DFT results

At the r²SCAN+rVV10 level, rhombohedral Ag$_{3}$TaSe$_{3}$S (#160) (at 300 K) shows a lattice contribution to the thermal conductivity parallel to a of 1.5 W/(m K), a b-axis lattice thermal conductivity of 1.5 W/(m K) and a κ$_{lat}$ (c axis) of 1.9 W/(m K).

At the r²SCAN+rVV10 level, AlSiSe3 (P-31m) (at 600 K) shows a median mean free path of heat carriers of 26 nm, a median group velocity of heat-carrying phonons of 3.0 km s⁻¹ and a median lifetime of heat-carrying phonons of 7.6 ps.